Calculated properties

tetragonal Zn$_3$Pb$_2$SeTe$_4$ in I4mm by GGA-PBEsol -> DOS within ~0.2 eV of E$_F$ 0.292 states/eV per atom
Y2FeCo3 in R-3m by MS2 -> net spin moment 0.78 Bohr magnetons per atom
PbGeIn2F10 in C2 by HSE -> calculated energy band gap 4.56 eV
orthorhombic Ni$_3$Rh$_2$ in Immm by r²SCAN -> DOS within ~0.2 eV of E$_F$ 1.031 states/eV per atom, degree of spin polarisation around E$_F$ -61.27 %, maximum atom-resolved spin moment 0.881 μ_B
H-type La$_2$Si$_2$O$_7$, under uniaxial strain of -0.75% in the [010] direction by TM -> calculated energy band gap 4.98 eV
orthorhombic ordered Cd$_{0.5}$Zn$_{0.5}$Se$_{0.25}$Te$_{0.75}$ in Pmm2 by GGA-PBEsol -> m$_e$* 0.07 mₑ
tetragonal HgBe$_4$Te$_5$ in I$\bar{4}$m2 by PET-OMat-S+D3(BJ) (machine-learned potential) (remark: without LO-TO splitting) -> highest phonon wavenumber at q = 0 (without LO–TO splitting) 527 cm^-1
rhombohedral Mn$_2$BeMgTe$_4$ in R3m by GGA-PBEsol (remark: not the ground state; without LO-TO splitting) -> highest phonon wavenumber at q = 0 (without LO–TO splitting) 454 cm^-1
trigonal RhIrBaO$_6$ in P312 by MACE-MPA-0 (machine-learned potential) -> bulk modulus 82 GPa
trigonal ordered Zr$_{1.5}$Ti$_{0.5}$CGe in P3m1 by GGA-PBEsol -> volume per atom 15.4 Å^3/atom
Ba3Zn2Pb2Si2 in Cm by BEEF-vdW -> DOS within ~0.2 eV of E$_F$ 0.250 states/eV per atom
monoclinic In$_4$BaSb$_2$ in C2/m, [001], [010] shear strain component = +1.5% by GGA-PBEsol -> DOS within ~0.2 eV of E$_F$ 0.306 states/eV per atom, E$_{strained}$ − E$_{unstrained}$ 0.466 meV per atom, shear stress τ 0.324 GPa
cubic GaRu$_2$V in Pm$\bar{3}$m by PET-MAD-S 1.6 (machine-learned potential) -> E$_f$ -0.49 eV atom⁻¹
MoAg in Pm-3m by WC (remark: doubtful: it includes the strain energy of another functional's geometry) -> ΔE relative to Pmma 460.5 meV per atom
trigonal Ni$_2$PtFeMn$_2$ in P3m1 by SOGGA -> volume per atom 12.1 Å^3/atom
monoclinic IrTi$_4$Zr in C2/m by GGA-PBEsol -> volume per atom 16.6 Å^3/atom
NbFe2Si in Fm-3m by r²SCAN -> DOS within ~0.2 eV of E$_F$ 0.625 states/eV per atom, Fermi-surface average of v$_F$ 1.793 10⁵ m/s, degree of spin polarisation around E$_F$ 97.06 %, maximum atom-resolved spin moment 0.702 μ_B
tetragonal Ni$_2$Mn$_3$ in P4/mmm by PBEsol+DMFT -> maximum long-time d-shell magnetic moment in the paramagnetic phase 3.523 μ_B, largest unscreened (instantaneous) d-shell local moment 3.681 μ_B
monoclinic ordered Ga$_{0.4}$Al$_{0.6}$P in Cm, under uniaxial strain of -1.5% in the [100] direction by rSCAN -> volume per atom 20.3 Å^3/atom
tetragonal CdPbF$_4$ in P4/mmm by GGA-PBEsol -> m$_e$* 0.46 mₑ
NaLiRu2Se6 in C2 by GGA-PBEsol -> E$_f$ -0.43 eV atom⁻¹
RbGeBiI6 in P312 by HSE -> density ρ 4.272 g cm⁻³, mean nearest-neighbour distance 3.104 Å, lattice parameter a 7.839 Å, lattice parameter c 8.243 Å, mean Rb-site bond distance (CN = 6) 3.731 Å
CoPdAu2In in P3m1, +2% uniaxial strain along [0001], other dimensions held by PET-OMat-S (machine-learned potential) -> E$_{strained}$ − E$_{unstrained}$ 3.897 meV per atom, applied uniaxial stress (σ > 0 for tension) 3.177 GPa
trigonal ordered Zn$_{0.875}$Hg$_{0.125}$Se$_{0.875}$Te$_{0.125}$ in P3m1 by PET-OMat-S (machine-learned potential) -> lowest q = 0 optical phonon frequency ν$_{opt}$ (minus sign if imaginary) 20.50 cm^-1